First-principles data

Crystal & Space group & Case & Method & Remark & Result \\
\hline
1T-ZrTe2 & P-3m1 & Ca substituting for Zr, 1 in 9 & HSE12 & doubtful & DOS within ~0.4 eV of EF 0.200 states/eV per atom \\
HfCoFeSi₂ & I-4m2 & Au(Co), 1 in 5 & HSE06 & - & DOS within ~0.4 eV of EF 0.271 states/eV per atom \\
LaRh2CoB & P2/m & Zn substituting for Co, 1 in 6 & optB88-vdW & - & DOS within ~0.4 eV of EF 0.557 states/eV per atom; spin polarization around the Fermi energy -26.75 %; net spin magnetisation per cell 1.562 μ_B; maximum atom-resolved spin moment 0.420 μ_B \\
TaW4 & I4/m & neutral W vacancy, 25-atom cell & WC & - & DOS within ~0.4 eV of EF 0.551 states/eV per atom \\
MnW₂Ti & P4/nmm & Mo(Mn), 25% Mo & LDA & - & DOS within ~0.4 eV of EF 0.666 states/eV per atom \\
InCu₂ & Fd-3m & Bᵢ⁰, 24-atom cell & vdW-DF2 & - & DOS within ~0.4 eV of EF 0.228 states/eV per atom \\
YNiCuZn & R3m & neutral Zn vacancy, 32-atom cell & HSE06 & - & DOS within ~0.4 eV of EF 0.431 states/eV per atom \\
Ga₂NiIr₄Mg & P4/mmm & V(Ir)⁰, 32-atom cell & PBEsol & - & DOS within ~0.4 eV of EF 0.682 states/eV per atom; net spin magnetisation per cell 0.000 μ_B; maximum atom-resolved spin moment 0.000 μ_B \\
W₂NbB₆ & R-3m & - & r²SCAN & - & DOS within ~0.4 eV of EF 0.327 states/eV per atom; enthalpy of mixing ΔH_mix from the P6/mmm end members NbB₂ and WB₂ -24.35 meV per atom \\
PtLu₂ & Pnma & (0 1 0) face, 9.2 Å film & r²SCAN & - & DOS within ~0.4 eV of EF 0.835 states/eV per atom \\
GaRu₂La₅ & Fmmm & Pb(Ga), 1 in 4 & rev-vdW-DF2 & - & DOS within ~0.4 eV of EF 0.865 states/eV per atom \\
SrRhGa6 & P4/mmm & neutral Rh vacancy, 32-atom cell & OFR2 & - & DOS within ~0.4 eV of EF 0.337 states/eV per atom \\
InIrY₄ & F-43m & - & HSE06 & - & DOS within ~0.4 eV of EF 0.617 states/eV per atom \\
In3Ga3N4As2 & P3m1 & Sn substituting for Ga (site 2 of 3), 1 in 9 & LDA & - & DOS within ~0.4 eV of EF 0.177 states/eV per atom \\
HfY₂P₃ & P-3m1 & Ti(Y), 1 in 8 & HSE06 & - & DOS within ~0.4 eV of EF 0.257 states/eV per atom \\
Sn₂TiS₂Te₂Se₂ & C2/m & - & rev-vdW-DF2 & - & DOS within ~0.4 eV of EF 0.398 states/eV per atom; enthalpy of mixing ΔH_mix from the C2/m end members TiSn₂S₂Se₄ and TiSn₂S₂Te₄ 3.792 meV per atom \\